r2SCAN predicts that Ga2Cu2ScY (P-3m1) has a calculated VBM–CBM gap of 0.00 eV.
LDA predicts that IrCoRhAl4 (Amm2) has a calculated VBM–CBM gap of 0.00 eV.
AM05 gives Ag4PdSn (C2) a calculated VBM–CBM gap of 0.00 eV.
PBEsol+D3(BJ) predicts that ordered HgSe0.4Te0.6 (I-4m2) has a calculated VBM–CBM gap of 0.00 eV.
HISS gives the (010) surface of Y2Cu2O5 (C2/m) (5.8 Å film) a calculated VBM–CBM gap of 0.59 eV.
r2SCAN+rVV10 predicts that TaMo3ReS10 (Cm) (remark: doubtful: the gap is so narrow that the bands may be crossed or inverted) has a calculated VBM–CBM gap of 0.12 eV.
r2SCAN gives SnPb2S2Te(11-20) surface (P-3m1) (6.4 Å thin film) a calculated VBM–CBM gap of 0.00 eV.
TM gives Al2S3 (C2/m) a calculated VBM–CBM gap of 1.84 eV. Experimentally, Al2S3 (α, P61) has a band gap of 4.1 eV (300 K).
OFR2 gives a slab model of the (10-11) surface of PtRh (≈9-Å-thick layer, film plane {533} in the underlying cubic frame, outermost Pt exchanged for Ag) a calculated VBM–CBM gap of 0.00 eV.
v2-sregTM predicts that the (010) surface of SrS3 (Aea2) (4.0 Å film) has a calculated VBM–CBM gap of 1.70 eV.
GW (G0W0@r2SCAN) gives In4AlP3Sb2 (Imm2) a calculated VBM–CBM gap of 0.73 eV.
HSE06 predicts that ScCaB4(11-20) surface (P6/mmm) (9.5 Å thin film) has a calculated VBM–CBM gap of 0.00 eV.
HSE06 predicts that Cs2SiH2F4(010) surface (C2/m) (8.8 Å thin film) has a calculated VBM–CBM gap of 4.96 eV.
WC predicts that Al2CuNi3(110) surface (P4/mmm) (8.2 Å thin film) has a calculated VBM–CBM gap of 0.00 eV.
r2SCAN predicts that the (110) surface of WIr2Ga (P4/mmm) (8.0 Å film) has a calculated VBM–CBM gap of 0.00 eV.
HSEsol predicts that Zn2Hg3Se2Te3(010) surface (Cm) (8.7 Å thin film) has a calculated VBM–CBM gap of 1.63 eV.
HSE06 gives the (100) surface of Pt4PdCu4 (I4/mmm) (8.0 Å film) a calculated VBM–CBM gap of 0.00 eV.
PBEsol+DMFT predicts that a slab model of the (111) surface of RhIr3 (thickness of about 9 Å, with substitution of the outermost Rh by Fe) has a calculated VBM–CBM gap of 0.00 eV.
r2SCAN+rVV10 predicts that the (010) surface of Mn2Ta2O7 (C2/m) (8.9 Å film) (remark: not the ground state) has a calculated VBM–CBM gap of 2.70 eV.
HSE06 predicts that the (101) surface of MgZr5Zn4 (P4/mmm) (9.7 Å film) has a calculated VBM–CBM gap of 0.00 eV.
r2SCAN gives AcCsS2(11-20) surface (R-3m) (6.6 Å thin film) a calculated VBM–CBM gap of 2.18 eV.
HSE06 predicts that Sc2Pd3Au4 (C2/m) has a calculated VBM–CBM gap of 0.00 eV.
optB88-vdW gives PtSn2Se6 (P-31m) a calculated VBM–CBM gap of 0.57 eV.
r2SCAN gives zinc-blende BP (F-43m) a calculated VBM–CBM gap of 1.44 eV. Experimentally, it has a band gap of 2.1 eV.
HSE06 gives the (110) surface of MgZn2Te3 (C2221) (5.9 Å film) a calculated VBM–CBM gap of 2.90 eV.
HSE06 predicts that InGaS2Se (Cm) has a calculated VBM–CBM gap of 1.33 eV.
r2SCAN gives Zn2Cu4Ca (I4/mmm) a calculated VBM–CBM gap of 0.00 eV.
MVS predicts that ThLi2Br6 (P-31m) has a calculated VBM–CBM gap of 4.71 eV.
r2SCAN+rVV10 predicts that ZnCa3(010) surface (Pnma) (9.9 Å thin film) has a calculated VBM–CBM gap of 0.00 eV.
r2SCAN gives Ru2MnAs (Fm-3m) a calculated VBM–CBM gap of 0.00 eV.
HSE12s gives Ni9Ti2Zr(0001) surface (R-3m) (18.7 Å thin film) a calculated VBM–CBM gap of 0.00 eV.
HSE06 gives SnTi2N(11-20) surface (R3m) (7.7 Å thin film) a calculated VBM–CBM gap of 0.00 eV.